{"compound": "trigonal KNaTeO₃·3H₂O(11-20)", "space_group": "P31c", "system": "terminated by H (out of OH) over O₂H (out of O₃H), H and O, from the bulk band edges", "method": "hybrid DFT (HSE06)", "ionization energy [eV]": 6.01}
{"compound": "Ag2BiSbSe4", "space_group": "Imma", "system": "Sb vacancy", "method": "r²SCAN with HSE06 band edges", "transition level above valence band (0/-1) [eV]": 0.00, "transition level below conduction band (0/-1) [eV]": 0.66, "transition level above valence band (-1/-2) [eV]": 0.00, "transition level below conduction band (-1/-2) [eV]": 0.66, "transition level above valence band (-2/-3) [eV]": 0.01, "transition level below conduction band (-2/-3) [eV]": 0.65}